compound, symmetry, functional, shear modulus (VRH average) [GPa], VRH Young's modulus [GPa], Voigt-Reuss-Hill Poisson ratio ν_VRH, longitudinal wave velocity of the polycrystalline aggregate [km s⁻¹], transverse wave speed c_T in a polycrystalline solid [km s⁻¹], θ_D from the mean sound velocity [K]
Ba1 Cu2 O3, "Cmmm, orthorhombic", DFT-PBEsol, 43.36, 113.1, 0.305, 5.110, 2.709, 368.5